First-principles data

| compound | system | method | smallest Cl-W-N angle [degrees] | largest Cl-W-N angle [degrees] | smallest Cl-W-O angle [degrees] | largest Cl-W-O angle [degrees] | N-W-O angle [degrees] |
|---|---|---|---|---|---|---|---|
| gaseous WOCl4(NCMe)⁺ | doublet, cation of: (acetonitrile)tetrachlorooxotungsten | ωB97X-D3(BJ) | 80 | 83 | 96 | 100 | 176 |
| gaseous WOCl4(NHMe2)⁻ | doublet, anion of: tetrachloro(dimethylamine)oxotungsten | ωB97X-D3(BJ) | 77 | 85 | 99 | 100 | 174 |